Within r²SCAN+D3(BJ), hafnium aluminum gallium phosphide (Hf6AlGaP) (space group P-6) is found to have an E_f of -0.68 eV per atom.

Within MS2, cubic double perovskite Pb2ScNbO6 is found to have an E_f of -2.36 eV per atom.

Within DFT (PBEsol), intermetallic Cd4MnPd5 (space group P4/mmm) (remark: not the ground state) is found to have an E_f of -0.36 eV per atom.

intermetallic MnFeCoPt (space group I-4m2) was studied in RPA@PBEsol (remark: not the ground state; doubtful: it includes the strain energy of another functional's geometry), where its E_f equals -0.03 eV per atom.

Within r2SCAN meta-GGA, CdTiSeO6 (space group P-31c) is found to have an E_f of -1.72 eV per atom.

Within rSCAN, nickel tin antimonide (Ni3Sn2Sb) (space group P4/mmm) (remark: doubtful: it includes the strain energy of another functional's geometry) is found to have an E_f of 0.14 eV per atom.

HfTiW2Si4 (space group Pmmm) was studied in AM05 (remark: doubtful: it includes the strain energy of another functional's geometry), where its E_f equals -0.28 eV per atom.

intermetallic CoNi5Al2 (space group I4/mmm) was studied in HSE06 hybrid DFT (remark: doubtful), where its E_f equals -0.43 eV per atom.